{"formula": "cotunnite-type calcium fluoride", "case": "lithium interstitial (Li_{i}), growth conditions giving the lowest defect formation energy", "xc": "r2SCAN with HSE06 band edges", "remark": "further charges may be stable", "formation energy with Fermi level at valence band top (charge +1) [eV]": -5.84, "formation energy with Fermi level at valence band top (charge -1) [eV]": 13.22}
{"formula": "monoclinic HfO2", "sg": "P21/c", "case": "Ba on Hf's site next to W on Hf's site", "xc": "hybrid DFT (HSE06)", "remark": "the host may rearrange around Ba_Hf–W_Hf(+3); the host may rearrange around Ba_Hf(+1); a lower state of Ba_Hf(+1) may be missing", "binding energy (positive if they attract) (Ba_Hf(+1) + W_Hf(+2) → Ba_Hf–W_Hf(+3)) [eV]": -0.54}
{"formula": "monoclinic NaFe(SO4)F·2H2O", "sg": "P21/m", "case": "(101)-oriented surface, 2 H termination above 2 H, 2 O, O and NaS", "xc": "r2SCAN+U", "computed gap at face [eV]": 3.49}
{"formula": "monoclinic AuAt", "sg": "C2/m", "xc": "hybrid DFT (HSE06)", "computed layer band gap [eV]": 1.94}
{"formula": "Co3B", "sg": "Pnma", "case": "dilute O solute on B's site", "xc": "DFT (r2SCAN)", "heat of solution at saturation [eV]": 3.66, "change of volume [Å³ per solute atom]": 3.2, "solute moment [μB]": 0.2}
{"formula": "wurtzite beryllium oxide", "sg": "P63mc", "case": "oxygen divacancy (V_{O}–V_{O})", "xc": "PBE0", "remark": "v_O–v_O(-4) may not be converged", "binding energy (positive if they attract) (v_O(-2) + v_O(-2) → v_O–v_O(-4)) [eV]": 0.65}
{"formula": "monoclinic rubidium lanthanum tungstate", "sg": "C2/m", "case": "tungsten-on-lanthanum antisite (W_{La})", "xc": "hybrid DFT (HSE06)", "transition level above valence band (0/-2) [eV]": 4.13, "transition level below conduction band (0/-2) [eV]": 1.07, "transition level above valence band (-2/-3) [eV]": 4.86, "transition level below conduction band (-2/-3) [eV]": 0.33}
{"formula": "NiAs-type molybdenum mononitride", "sg": "P63/mmc", "case": "(0001)-oriented surface, N termination above Mo", "xc": "DFT (r2SCAN)", "work function [eV]": 6.85, "observed": "MoN (phase not stated): work function 5.33 eV (capacitor top electrode material)"}
{"formula": "rhombohedral Ga4ZnAs4S", "sg": "R3m", "case": "vanadium-for-zinc substitution, growth conditions giving the lowest defect formation energy", "xc": "r2SCAN with HSE06 band edges", "formation energy with Fermi level at valence band top (charge +1) [eV]": 0.84, "formation energy with Fermi level at valence band top (charge 0) [eV]": 1.22}
{"formula": "double perovskite barium indium tantalate", "case": "(111)-oriented surface, half a layer of In termination above BaO3, from the bulk band edges", "xc": "DFT (r2SCAN)", "electron affinity [eV]": -0.36}
{"formula": "chalcopyrite silver aluminum selenide", "case": "(110)-oriented surface, Se termination above AgAl, from the bulk band edges", "xc": "hybrid DFT (HSE06)", "ionization energy [eV]": 6.38}
{"formula": "cubic Sn4Ir4Sr3", "sg": "I-43m", "case": "(211)-oriented surface, IrSn (out of SrIrSn) termination above 2 Ir", "xc": "DFT (r2SCAN)", "work function [eV]": 3.87}